Calculations on NaCa₂Al₂(PO₄)₂(OH)F₄·2H₂O (No. 11) with DFT-r2SCAN yield an elastic constant (C11) of 126 GPa, an elastic constant (C12) of 44.3 GPa, an elastic constant (C13) of 50.5 GPa, an elastic constant (C22) of 164 GPa, an elastic constant (C23) of 53.4 GPa and an elastic constant (C33) of 167 GPa.

With DFT-r2SCAN, we obtain for LaCuSnSe₃ (No. 62) a volume of 25 Å³ per atom.

With DFT-r2SCAN, we obtain for Mn₅Fe₂ (No. 15) a mean Bader basin volume (Mn) of 13.2 Å³ and a mean Bader basin volume (Fe) of 13.6 Å³.

With DFT-r2SCAN, we obtain for Zr₄RuRh₃ (No. 139) a plasma frequency of 5.23 eV, a rms Fermi velocity of 4.84 ×10⁵ m/s, a resistivity times mean free path of 9.25 ×10⁻¹⁶ Ω m², a lowest plasma frequency of 5.07 eV, a highest plasma frequency of 5.53 eV and a resistivity times mean free path along best axis of 8.95 ×10⁻¹⁶ Ω m².

Calculations on AgZr2S4 (Fd-3m) with DFT-r2SCAN (remark: metallic, and in good metals electrons carry most of the heat) yield a bulk over shear modulus of 4.03, a longitudinal sound speed of 4.91 km/s, a transverse sound speed of 2.12 km/s, a mean sound speed of 2.40 km/s, a Debye temperature of 255 K and a minimum lattice thermal conductivity of 0.65 W/(m K).

Calculations on LaCoGe₃ (No. 65) with DFT-r2SCAN yield a states at the Fermi level per eV per atom of its element (La 5d) of 0.48, a states at the Fermi level per eV per atom of its element (La 4f) of 0.065, a states at the Fermi level per eV per atom of its element (Co 3d) of 1.01, a states at the Fermi level per eV per atom of its element (Ge 4s) of 0.022 and a states at the Fermi level per eV per atom of its element (Ge 4p) of 0.22.

With DFT-r2SCAN, we obtain for La₂Cu₄AuSi₃ (No. 115) a states at the Fermi level per eV per atom of its element (La 5d) of 0.58, a states at the Fermi level per eV per atom of its element (La 4f) of 0.080, a states at the Fermi level per eV per atom of its element (Cu 3d) of 0.11, a states at the Fermi level per eV per atom of its element (Au 5d) of 0.085 and a states at the Fermi level per eV per atom of its element (Si 3p) of 0.37.

Calculations on NaLiTi₂O₄ (No. 1) with r²SCAN+U yield a hole mass (at 6° from b) of 4.9 m_e, a hole mass (at 7° from the normal to the ab plane) of 18 m_e and a hole mass (at 2° from a) of 25 m_e.

Calculations on ZnAuO₂ (No. 2) with DFT-r2SCAN yield a nearest neighbours (Au–O) of 2.01 Å and a nearest neighbours (Zn–O) of 2.01 Å.

Calculations on Ca₂PbHfO₆ (No. 14) with r²SCAN shifted to the HSE06 gap yield an onset of direct absorption at 1 per μm of 4.39 eV, a calculated onset above band gap of 0.48 eV, an onset of direct absorption at 10 per μm of 4.53 eV, a direct absorption at 589 nm of 0.00 per μm and an efficiency of an ideal solar cell 0.5 μm thick by direct absorption of 0.0 %.

Calculations on La₂Pd₃ZnSb₄ (No. 115) with DFT-r2SCAN yield a permittivity at 633 nm (ε1) of 4.5 and a permittivity at 633 nm (ε2) of 20.

With DFT-HSE06, we obtain for NiPt₂Te₆ (No. 12) a calculated band gap of 0.0 eV.

With DFT-r2SCAN, we obtain for KLiBeF₄ (No. 173) a mean Bader charge (K) of 0.91 e, a mean Bader charge (Li) of 0.91 e, a mean Bader charge (Be) of 1.78 e and a mean Bader charge (F) of -0.90 e.

With DFT-r2SCAN, we obtain for YCoCuSi₂ (No. 119) an electrons per atom (filled shells, Si 3p) of 3.2 and a band centre from the Fermi level (filled shells, Si 3p) of -3.71 eV.

Calculations on ScTiAl₂ (No. 123) with DFT-r2SCAN yield a bulk modulus of 91 GPa.

With r²SCAN+rVV10, we obtain for RbMgScBr₆ (No. 163) an electron density of states mass of 9.9 m_e, an effective density of conduction states at 300 K of 7.8e+20 per cm³, a distance to the next conduction band of 0.00 eV, a hole mass of 3.7 m_e, a hole density of states mass of 9.4 m_e and an effective density of valence states at 300 K of 7.2e+20 per cm³.